DFT results

1. an N dangling bond (backed by two Si) near the interface of Si3N4 on Si(001), 1.6 Å into the amorphous Si3N4 from interface 2, total charge -1, reaction: N-H → bare N + H in a nearby bond: DFT-HSE06 (remark: one path at one site in one model; the bonds that change differ from those named; not checked against measurements) energy of the transition state relative to the neutral passivated site alone and an electron at the conduction edge of Si 2.95 eV